Computed values

| Compound | Space group | Case | Method | Remark | Result |
|---|---|---|---|---|---|
| HfZrSi₂O₈ | #119 | - | LDA | - | hole effective mass m_h* harmonically averaged over directions 2.232 m_0 |
| ScBi2FeO6 | R3 | - | GGA-PBE | - | hole effective mass m_h* harmonically averaged over directions 3.357 m_0; maximum local spin moment 3.928 Bohr magnetons |
| ordered Zr₀.₅Ti₀.₅O₂ | #8 | under biaxial strain of +3% in the (001) plane | GGA-PBEsol | - | hole effective mass m_h* harmonically averaged over directions 1.491 m_0; energy relative to the unstrained structure 15.62 meV/atom; average in-plane normal stress (+ tensile, − compressive) 6.366 GPa |
| cubic HfO2 | Fm-3m | - | GGA-PBE | - | hole effective mass m_h* harmonically averaged over directions 0.713 m_0 |
| KMgSb | P4/nmm | -1.5% biaxial strain in the (110) plane | GGA-PBEsol | doubtful | hole effective mass m_h* harmonically averaged over directions 0.516 m_0 |
| YGaAl2N4 | Pm | on the lattice of InGaAl2N4 | BLYP | doubtful | hole effective mass m_h* harmonically averaged over directions 2.658 m_0 |
| Suzuki phase Na₆CdCl₈ | - | - | GGA-PBEsol | doubtful | hole effective mass m_h* harmonically averaged over directions 2.237 m_0 |
| Sr₃O₂Se | #139 | - | GGA-PBEsol | - | hole effective mass m_h* harmonically averaged over directions 0.407 m_0 |
| Sn2S3Se | Imm2 | -2.4% uniaxial strain along [100] | GLLB-SC | doubtful | hole effective mass m_h* harmonically averaged over directions 0.516 m_0 |
| BaSrZr₂O₆ | #123 | [001] axis strained uniaxially by +1.6% | GGA-PBEsol | doubtful | hole effective mass m_h* harmonically averaged over directions 1.257 m_0 |
| Ga₅AlAs₆ | #115 | at p = 6 GPa | AM05 | - | hole effective mass m_h* harmonically averaged over directions 0.146 m_0 |
| Y₄SiO₈ | #12 | at p = 1.5 GPa | revTPSS | doubtful | hole effective mass m_h* harmonically averaged over directions 4.202 m_0 |
| ScYAl2O6 | P-3m1 | - | r²SCAN | - | hole effective mass m_h* harmonically averaged over directions 1.201 m_0 |
| willemite-II trisilicon tetranitride | - | under biaxial strain of +3% in the (001) plane | r²SCAN+rVV10 | doubtful | hole effective mass m_h* harmonically averaged over directions 1.355 m_0 |
| SnHfS₄ | - | sheet | GGA-PBEsol | doubtful: the gap is so narrow that the bands may be inverted | hole effective mass m_h* harmonically averaged over directions 0.294 m_0 |
| Al₆PAs₅ | #6 | under biaxial strain of -4.5% in the (001) plane | LDA | - | hole effective mass m_h* harmonically averaged over directions 0.263 m_0 |